Simulation summary

| Formula | Case | Functional | Remark | Result |
|---|---|---|---|---|
| α-quartz SiO₂(10-10) at 7.6 vicinal silanol groups/nm² | etch step (*O)2Si(OH)2 + H2O(g) → (*O)Si(OH)3 + *OH (H2O breaking the Si-O back bond; once the site has reacted with 1 H2O), 1.31 nm² surface cell | rev-vdW-DF2//r²SCAN+rVV10 | not checked against measurements | adsorption energy before reaction (negative if bound) -0.63 eV; reaction energy (from the separated reactants to the product) 0.06 eV; reaction energy (from the separated reactants to the product, at the best site found) -0.31 eV |
| hydrogen-passivated (2×1) reconstruction of the germanium (001) surface, outside the reaction site | reaction AsCl3(g) → AsCl2* + Cl* (dissociative adsorption) at the two atoms of one dimer (bare Ge and bare Ge), 2.56 nm² surface cell | r²SCAN+rVV10 | not checked against measurements | adsorption energy before reaction (negative if bound) -0.65 eV; reaction energy (from the separated reactants to the product) -2.50 eV |
| β-Si3N4(0001) with 6.0 NH2 and 6.0 NH per nm² | reaction Si-N-H* + BCl3 → Si-N-BCl2* + HCl (next cycle's ligand exchange; following N-H* + SiCl4 → N-SiCl3* + HCl and then N-SiCl3* + NH3 → N-SiCl2(NH2)* + HCl and then N-SiCl2(NH2)* + NH3 → N-SiCl(NH2)2* + HCl and then N-SiCl(NH2)2* + NH3 → N-Si(NH2)3* + HCl; the grafted Si is bonded to one NH of the surface), 1.50 nm² cell | RPBE//r²SCAN+rVV10 | not checked against measurements | adsorption energy before reaction (negative if bound) -0.71 eV; reaction energy (from the separated reactants to the separated products) -0.26 eV; reaction energy (from the separated reactants to the separated products, at the best site found) -0.38 eV; reaction energy (from the separated reactants to the adsorbed products, before desorption) -0.20 eV; desorption energy of the gaseous product -0.05 eV |
| Si(110), with one H on each top Si atom | etch step (*Si)(*SiH)2SiH + H2O2(g) → (*Si)(*SiH)2Si(OH) + H2O(g) (H2O2 replacing H), 1.25 nm² cell | rev-vdW-DF2//r²SCAN+rVV10 | not checked against measurements | adsorption energy before reaction (negative if bound) -0.19 eV; reaction energy (from the separated reactants to the separated products) -4.04 eV |